r2SCAN meta-GGA predicts that EuBi2O4Br [P4/mmm, no. 123] has a density of states within about 0.4 eV of the Fermi level of 0.133 states/eV per atom, a spin polarisation near the Fermi level of 97.79 % and a largest spin moment on one atom of 6.060 μB.
r2SCAN meta-GGA predicts that a neutral native selenium interstitial (Se_{i}) in Sc2TeSe [R-3m, no. 166] (28-atom cell) has a density of states within about 0.4 eV of the Fermi level of 0.551 states/eV per atom.